Calculated properties

[r2SCAN with independent particles and HSE06's gap] Rb2InGaH4 [Pmma], gap: HSE06, wavelength: 589, thickness: 500: theoretical maximum solar cell efficiency for a film 500 nm thick = 23.5 %, ε∞ (IPA) = 5.42